HSE06 hybrid DFT gives PbSi4O9 in C2 a volume of 11.1 Å³/atom.

DFT (PBEsol) predicts that Sr₂PdIn₃ in #8 has a volume of 26.7 Å³/atom.

DFT (PBEsol) gives ordered ZnS₀.₅Se₀.₅ in #156 a calculated band gap of 1.48 eV.

DFT (PBEsol) gives BaPtZn₂Si in #107 a density of states within about 0.2 eV of the Fermi level of 0.428 states/eV per atom, a shear modulus (Hill average) of 30.68 GPa, a Young's modulus (Hill average) of 81.58 GPa, an elastic constant C11 of 123.7 GPa, an elastic constant C12 of 35.67 GPa and an elastic constant C13 of 70.94 GPa.

DFT (PBEsol) predicts that Ti₄AuSiN₂ in #187 has a bulk modulus of 195 GPa.

PET-MAD-S 1.6 (machine-learned potential) gives MoRu5Al4 in P4/mmm a bulk modulus of 203 GPa.

PET-OMat-S (machine-learned potential) gives α-AgGaO2 in R-3m (+2.25% shear strain between [1-100] and [11-20]) an energy relative to the unstrained cell of 1.359 meV/atom and a shear stress of 1.551 GPa.

r2SCAN meta-GGA gives Zr₃Co₄Ge₄ in #71 (-2.4% biaxial (001) strain at constant perpendicular cell length) a lowest optical phonon at the zone centre (negative if imaginary) of 107.7 cm⁻¹.

DFT (PBEsol) predicts that NbPd₄ in #87 (-1% isotropic strain within the (001) plane) has a volume of 14.8 Å³/atom.

GLLB-SC predicts that ordered Ga₀.₅Al₀.₅N in #166 (under uniaxial strain of +0.8% in the [112̄0] direction) has a calculated smallest direct gap of 4.665 eV.

r2SCAN meta-GGA predicts that MnAu₂Ga in #225 has a volume of 16.4 Å³/atom.

DFT (PBEsol) gives B3 BeTe a volume of 22.0 Å³/atom.

rev-vdW-DF2 predicts that GeSb₂Te₄ in #160 (-2% isotropic strain within the (0001) plane) has a volume of 31.0 Å³/atom.

Stillinger-Weber (force field) predicts that Cd7S4Te2Se in Imm2 has a volume of 27.6 Å³/atom.

DFT (PBEsol) gives Ga₆N₃PAs₂ in #157 an elastic Debye temperature of 388.8 K.

PET-OMat-S (machine-learned potential) predicts that ZrNiAuAl in #164 has a formation energy of -0.61 eV/atom.

rev-vdW-DF2 gives Pb₄CGe₃ in #115 (+1.5% isotropic strain within the (001) plane) a volume of 30.0 Å³/atom.

HSE06 hybrid DFT predicts that SnZnSeTe in Pmn21 has a calculated smallest direct gap of 1.361 eV.

DFT (PBEsol) predicts that SrZn₂O₃ in #71 has a calculated band gap of 1.30 eV.

r²SCAN+D3(BJ) predicts that ordered Y₂GeBr₀.₅Cl₁.₅ in #8 has a density of 4.229 g/cm³, a mean distance to the nearest neighbour of 2.830 Å, a lattice constant a of 20.02 Å, a lattice constant b of 4.081 Å, a lattice constant c of 7.061 Å and a β of the conventional cell of 110.7 °.

LAK gives PbSiO4 in P2/c a calculated smallest direct gap of 1.326 eV.

r2SCAN meta-GGA predicts that ordered GaAs₀.₂₅Sb₀.₇₅ in #156 has a density of states within about 0.2 eV of the Fermi level of 0.026 states/eV per atom.

HSE06 hybrid DFT predicts that IrInO₄ in #14 has a formation energy of -0.97 eV/atom.

PET-MAD-S 1.6 (machine-learned potential) predicts that CaRhAl in P-62m has a bulk modulus of 86 GPa.

r²SCAN+D3(BJ) predicts that SbS in #164 ([112̄0]–[0001] shear strain: +2.25%) (remark: without LO-TO splitting) has a highest zone-center phonon of 279 cm-1.

DFT (PBEsol) predicts that TaCu in #59 (remark: without LO-TO splitting) has a highest zone-center phonon of 208 cm-1.

HSE06+D3 predicts that BCl₃ in #176 (at 1 GPa) has a change in volume of -13.89 %.

WC gives CsAuF₄ in #71 a calculated band gap of 2.04 eV.

r2SCAN meta-GGA gives CoAl₃ in #194 a lattice constant a of 4.116 Å, a lattice constant c of 7.500 Å, a density of 4.222 g/cm³ and a mean distance to the nearest neighbour of 2.416 Å.

PET-MAD-S 1.6 (machine-learned potential) gives TiV₂Ru in #216 (at 3 GPa) a volume of 13.7 Å³/atom.

evGW@r²SCAN gives ordered CsCuTe₀.₇₅Se₀.₂₅ in #8 (under uniaxial strain of -3% in the [100] direction) a calculated smallest direct gap of 2.414 eV.

DFT (PBEsol) predicts that Mg2SnGeSe6 in R3 has a lowest optical phonon at the zone centre (negative if imaginary) of 63.76 cm⁻¹.